DFT results

formula & case & method & remark & result \\
\hline
wz-ZnO alloyed with S at an anion fraction of 2.08% & stress-free, Zn48O47S cell & r²SCAN & not checked against measurements & longitudinal bulk acoustic wave velocity along the c axis, open circuit 6.46 km s⁻¹ \\
Ru(0001)-(2×2) with 0.25 ML of O in hcp sites & C atom (in C6H5S; bonded to 2 C and S, and to Ru of the surface) of reacted PhSH (split into C6H5S (on O and Ru) and H (on Ru)), coverage 0.99 per nm² & r2SCAN+rVV10 & other products may be lower & d$_{min}$(C–C) 1.41 Å; maximum C–C bond length 1.54 Å; C-S bond distance 1.79 Å; adsorbate–substrate bond distance d(C–Ru) 2.15 Å; height relative to the topmost heavy atom of the surface before adsorption 0.9 Å \\
an isolated pair of neutral Ar and Cs atoms & lowest electronic state found, relative to the separate atoms & scalar-relativistic MP2 & not checked against measurements & two-body interaction energy at 1.5 Å separation 36.93 eV; two-body interaction energy at 1.6 Å separation 27.30 eV; two-body interaction energy at 1.8 Å separation 14.97 eV; two-body interaction energy at 2 Å separation 8.129 eV; two-body interaction energy at 2.2 Å separation 4.327 eV; two-body interaction energy at 2.4 Å separation 2.254 eV \\
β-Si$_{3}$N$_{4}$(0001) with 6.0 OH/nm² and 6.0 NH/nm² & reaction Ru(tmm)(CO)3 → Ru(tmm)(CO)2* + CO (Ru(tmm)(CO)3 = tricarbonyl(trimethylenemethane)ruthenium) at a full inhibitor layer of bis(dimethylamino)dimethylsilane (bound by SiMe2(NMe2)2 + H* → SiC4H12N* + C2H7N; 2.0 per nm²), less one molecule per cell,, 1.50 nm² cell, gas at 10 Pa & transition-state theory on HSE06-D3(BJ)//r2SCAN+rVV10 & not checked against measurements; the reference layer relaxed to a lower form; the slab has a lower form; with estimated vibrations & log10 of the net rate per site in s⁻¹ at 150 °C, ignoring competing reactions -12.2; log10 of the net rate per site in s⁻¹ at 250 °C, ignoring competing reactions -9.9; log10 of the net rate per site in s⁻¹ at 350 °C, ignoring competing reactions -8.3 \\
InGaZnO$_{4}$ in a low-density amorphous state at 4.75 g/cm³ & O atom (bonded to 3 In; 3.11 Å from the defect) at interstitial H (charge -1; as H on metal; nearest metals Ga at 1.6 Å, Zn at 2.1 Å, Ga at 3.2 Å, Zn at 3.4 Å and In at 3.7 Å) & r²SCAN & such values missed their lab check; a learned potential made the glass; usually not the lowest form at this charge & C_Q(¹⁷O) 5.13 MHz; asymmetry parameter η of the electric field gradient tensor 0.47 \\
gaseous PdF3⁻ & singlet, anion of: palladium trifluoride & ωB97X-D3(BJ) & - & mode 1 harmonic frequency (6 modes sorted low to high) 168 cm-1; mode 2 harmonic frequency (6 modes sorted low to high) 201 cm-1; mode 3 harmonic frequency (6 modes sorted low to high) 202 cm-1; mode 4 harmonic frequency (6 modes sorted low to high) 484 cm-1; mode 5 harmonic frequency (6 modes sorted low to high) 537 cm-1; mode 6 harmonic frequency (6 modes sorted low to high) 540 cm-1 \\
amorphous indium gallium zinc oxide with an atomic ratio of In:Ga:Zn = 2:1:2 & In atom (bonded to 6 O at 2.09 to 2.40 Å), defect-free, quenched sample 3 & r2SCAN with semicore states & such values missed their lab check, which had only other elements; a learned potential made the glass; the sign means little, as η is near 1 & ¹¹⁵In nuclear quadrupole coupling constant (C_Q) 179 MHz \\
aqueous-phase Si–N bond cleavage by H2O in the silicon nitride model cluster Si(NH$_{2}$)$_{2}$F-NH$_{2}$ & 3 further explicit waters, in pure water, associative path & PBE0-D3(BJ)/SMD//B3LYP-D4 & this method missed its lab check; ωB97M-V's Si-N barriers are far below those from measured etch rates & free energy of activation ΔG$_{act}$ (25 °C, max. rise from reactants or any prior minimum) 52.3 kJ/mol; log10(k$_{Eyring}$/s⁻¹) per bond at 25 °C in pure water 3.6 \\